With rev-vdW-DF2, we obtain for the Pd-In compound Pd3In (Pm-3m, no. 221) a D(E) averaged from about 0.2 eV below to about 0.2 eV above EF of 0.830 states/eV per atom and a mean carrier speed at the Fermi energy of 3.449 10⁵ m/s.
With AM05, we obtain for SrMg4Sc (F-43m) a D(E) averaged from about 0.2 eV below to about 0.2 eV above EF of 0.885 states/eV per atom.
With GAM, we obtain for silver gallium selenide (Pmn21, no. 31) a D(E) averaged from about 0.2 eV below to about 0.2 eV above EF of 0.062 states/eV per atom and an energy difference ΔE with respect to the I-42d phase of 73.74 meV per atom.
With GGA-PBEsol, we obtain for the Pt-Pd-Ag-In compound PtPdAgIn (Pmmm, no. 47) a D(E) averaged from about 0.2 eV below to about 0.2 eV above EF of 0.213 states/eV per atom, a mean carrier speed at the Fermi energy of 6.207 10⁵ m/s, an isotropic shear modulus μ (Hill approximation) of 62.24 GPa, a VRH Young's modulus of 166.2 GPa, an unscreened plasma energy averaged over polarisation directions of 4.382 eV and a ρ0λ averaged over transport directions of 21.74 10⁻¹⁶ Ω m².
Calculations on TaPd (P4/nmm) with GGA-PBEsol yield a D(E) averaged from about 0.2 eV below to about 0.2 eV above EF of 0.547 states/eV per atom and a mean carrier speed at the Fermi energy of 4.504 10⁵ m/s.
With GGA-PBEsol, we obtain for Ti4Co3Cu (Pmmm) a D(E) averaged from about 0.2 eV below to about 0.2 eV above EF of 1.077 states/eV per atom, a spin polarisation in the vicinity of the Fermi level of 7.10 %, an isotropic shear modulus μ (Hill approximation) of 48.64 GPa, a VRH Young's modulus of 133.6 GPa, a maximum local spin moment of 0.365 Bohr magnetons and a Poisson's ratio νH in the Hill approximation of 0.373.
Calculations on the Rh-Al-In compound Rh3Al2In (P4/mmm, no. 123) with r²SCAN+D3(BJ) yield a D(E) averaged from about 0.2 eV below to about 0.2 eV above EF of 0.276 states/eV per atom.
With GGA-PBEsol, we obtain for the Ti-Mo-Pt compound TiMo2Pt (P42/mmc, no. 131) a D(E) averaged from about 0.2 eV below to about 0.2 eV above EF of 1.238 states/eV per atom.
With r2SCAN meta-GGA, we obtain for Li4Al3 (Immm) a D(E) averaged from about 0.2 eV below to about 0.2 eV above EF of 0.290 states/eV per atom.
With HSE06 hybrid DFT, we obtain for vanadium diantimonide (I4/mcm, no. 140) a D(E) averaged from about 0.2 eV below to about 0.2 eV above EF of 0.447 states/eV per atom.
With LDA+SOC, we obtain for aluminum monotelluride (Fm-3m, no. 225) (uniaxial strain ε = -0.75% along [001]) a D(E) averaged from about 0.2 eV below to about 0.2 eV above EF of 0.452 states/eV per atom and a mean carrier speed at the Fermi energy of 9.660 10⁵ m/s.
With WC, we obtain for CdCo2P2 (cadmium cobalt phosphide) (I4/mmm, no. 139) ((100) in-plane biaxial strain of +1.5%) a D(E) averaged from about 0.2 eV below to about 0.2 eV above EF of 0.636 states/eV per atom.
With PBEsol+SOC, we obtain for RbCrSe2 (rubidium chromium selenide) (I-4m2, no. 119) a D(E) averaged from about 0.2 eV below to about 0.2 eV above EF of 0.488 states/eV per atom, a maximum local spin moment of 2.927 Bohr magnetons and a largest orbital moment magnitude on any atom of 0.004 Bohr magnetons.
With r2SCAN meta-GGA, we obtain for MgMnSn (P4/nmm) a D(E) averaged from about 0.2 eV below to about 0.2 eV above EF of 0.445 states/eV per atom, a spin polarisation in the vicinity of the Fermi level of -29.04 % and a maximum local spin moment of 4.085 Bohr magnetons.
With rSCAN, we obtain for ordered Zr0.5Ti0.5N (Pmmn, no. 59) a D(E) averaged from about 0.2 eV below to about 0.2 eV above EF of 0.381 states/eV per atom.
Calculations on WVGeSi3 (Amm2, no. 38) with WC yield a D(E) averaged from about 0.2 eV below to about 0.2 eV above EF of 0.339 states/eV per atom.
With r²SCAN+rVV10, we obtain for AgInSe2 (R-3m) (-0.75% uniaxial strain along [1-100]) a D(E) averaged from about 0.2 eV below to about 0.2 eV above EF of 0.227 states/eV per atom, a mean carrier speed at the Fermi energy of 3.617 10⁵ m/s, a strain energy per atom of 0.313 meV per atom and a uniaxial stress σ (positive in tension) of -0.604 GPa.
Calculations on the Y-Ir-Ni compound Y2IrNi3 (R-3m, no. 166) with revTPSS yield a D(E) averaged from about 0.2 eV below to about 0.2 eV above EF of 0.903 states/eV per atom.
With optB86b-vdW, we obtain for the Co-Pt compound CoPt7 (I4/mmm, no. 139) a D(E) averaged from about 0.2 eV below to about 0.2 eV above EF of 1.453 states/eV per atom, a spin polarisation in the vicinity of the Fermi level of -25.12 % and a maximum local spin moment of 2.023 Bohr magnetons.
With GGA-PBEsol, we obtain for the Cu-Ni compound Cu3Ni (Fm-3m, no. 225) (keeping the Cu3Al lattice) a D(E) averaged from about 0.2 eV below to about 0.2 eV above EF of 0.447 states/eV per atom, a mean carrier speed at the Fermi energy of 5.491 10⁵ m/s and a maximum local spin moment of 0.000 Bohr magnetons.
With HISS, we obtain for TiW2 (Fd-3m) a D(E) averaged from about 0.2 eV below to about 0.2 eV above EF of 0.266 states/eV per atom.
Calculations on omega-phase niobium (uniaxial strain ε = +1.5% along [1-100]) with HSE06 hybrid DFT yield a D(E) averaged from about 0.2 eV below to about 0.2 eV above EF of 0.851 states/eV per atom, a mean carrier speed at the Fermi energy of 5.391 10⁵ m/s, a strain energy per atom of 2.730 meV per atom and a uniaxial stress σ (positive in tension) of 3.121 GPa.
With HSE06 hybrid DFT, we obtain for Ti6Al2P (titanium aluminum phosphide) (P-62m, no. 189) a D(E) averaged from about 0.2 eV below to about 0.2 eV above EF of 0.449 states/eV per atom.
Calculations on the V-Mn compound VMn2 (I4/mmm, no. 139) with HSE06 hybrid DFT yield a D(E) averaged from about 0.2 eV below to about 0.2 eV above EF of 0.768 states/eV per atom, a mean carrier speed at the Fermi energy of 3.910 10⁵ m/s, an isotropic shear modulus μ (Hill approximation) of 154.8 GPa, a VRH Young's modulus of 387.7 GPa, an elastic tensor component C11 of 505.6 GPa and an elastic tensor component C12 of 127.7 GPa.
With r2SCAN meta-GGA, we obtain for ordered TiZrGe0.5Si0.5 (P4mm, no. 99) (remark: doubtful: the average over energy may be far from the value at the Fermi level itself, and can even change the other way) a D(E) averaged from about 0.2 eV below to about 0.2 eV above EF of 0.787 states/eV per atom.
Calculations on the Sc-Ir-Co-Ga compound ScIrCoGa (F-43m, no. 216) with GGA-PBEsol yield a D(E) averaged from about 0.2 eV below to about 0.2 eV above EF of 0.264 states/eV per atom, a mean carrier speed at the Fermi energy of 3.206 10⁵ m/s, an isotropic shear modulus μ (Hill approximation) of 86.40 GPa, a VRH Young's modulus of 224.8 GPa, an elastic tensor component C11 of 280.1 GPa and an elastic tensor component C12 of 142.3 GPa.
Calculations on Au2HgSnSeTe3 (Cm) with r2SCAN meta-GGA (remark: doubtful: this method may have relaxed the cell to another structure than the given one) yield a D(E) averaged from about 0.2 eV below to about 0.2 eV above EF of 0.040 states/eV per atom.
Calculations on the Hf-Pt compound HfPt (P4/nmm, no. 129) with WC yield a D(E) averaged from about 0.2 eV below to about 0.2 eV above EF of 0.772 states/eV per atom and a mean carrier speed at the Fermi energy of 3.940 10⁵ m/s.
With rev-vdW-DF2, we obtain for Mo2GaC (molybdenum gallium carbide) (R3m, no. 160) a D(E) averaged from about 0.2 eV below to about 0.2 eV above EF of 0.536 states/eV per atom and a mean carrier speed at the Fermi energy of 4.461 10⁵ m/s.
Calculations on Pt3SeS3Te2 (P3m1) (-2.4% biaxial strain in the (0001) plane) with r²SCAN+D3(BJ) yield a D(E) averaged from about 0.2 eV below to about 0.2 eV above EF of 0.224 states/eV per atom, a strain energy per atom of 12.34 meV per atom and a direction-averaged in-plane stress σip (positive for tension) of -3.990 GPa.
Calculations on Pt2AgB (platinum silver boride) (P-3m1, no. 164) with mBEEF yield a D(E) averaged from about 0.2 eV below to about 0.2 eV above EF of 0.244 states/eV per atom and a mean carrier speed at the Fermi energy of 6.885 10⁵ m/s.
With optB86b-vdW, we obtain for ScAl2B6 (scandium aluminum boride) (P6/mmm, no. 191) a D(E) averaged from about 0.2 eV below to about 0.2 eV above EF of 0.182 states/eV per atom.